According to PBE+D3(BJ), SnPtS2Se2 (#6) (uniaxially strained by -2.4% along [010]) has a cell volume per atom of 21.3 Å³ per atom.